Dy2Cu(SO4)2(TeO3)2 (P-1, triclinic) was studied in r2SCAN, where its rms displacement along one axis at 298 K (Dy) equals 0.077 Å, its rms displacement along one axis at 298 K (Cu) equals 0.085 Å, its rms displacement along one axis at 298 K (Te) equals 0.079 Å, its rms displacement along one axis at 298 K (S) equals 0.080 Å and its rms displacement along one axis at 298 K (O) equals 0.104 Å.
Ba2NiTe4O10Cl2 (P-1) (at 600 K) was studied in r²SCAN+U, where its median free path (heat carriers) equals 7.2 nm, its median speed (heat carriers) equals 1.9 km/s and its median lifetime (heat carriers) equals 3.6 ps.
Within r2SCAN, MgHgSi2P4 (I-4, tetragonal) is found to have a powder d of 63.2 pm/V, a largest d with pump and harmonic polarised alike of 86.3 pm/V and a Miller ratio of 0.094 pm/V.
Within r²SCAN and r²SCAN+rVV10, SiSeS (Ima2, orthorhombic) is found to have a highest polar longitudinal frequency of 592 cm-1.